{"formula": "Sc4AsS4", "sg": "C2/m", "xc": "r2SCAN", "shortest distance from Sc to its first shell of neighbours [Å]": 2.536, "longest distance from Sc to its first shell of neighbours [Å]": 2.701}
{"formula": "ScCrW4", "sg": "Cm", "xc": "r2SCAN", "shortest distance from Sc to its first shell of neighbours [Å]": 2.767, "longest distance from Sc to its first shell of neighbours [Å]": 3.241}